First-principles data

Q: What does r2SCAN molecular dynamics give for a recoiling Mg atom in MgO (No. 225) (bonded to 6 O, 184-atom cell at 0 K, kicked along [0.39 -0.47 -1], 32° from pointing at a bonded neighbour, on a line that passes 1.1 Å from the O atom 1.8 Å ahead, one trajectory after a recoil of 61.6 eV)?
A: The final N<sub>vac</sub>(Mg) is 1, the final N<sub>vac</sub>(O) is 0.00, the total number of atoms left in interstitial, off-lattice or antisite positions is 1, the number of atoms that replaced another atom of the same element is 1 and the final distance of the primary recoil atom from its original lattice site is 4.4 Å.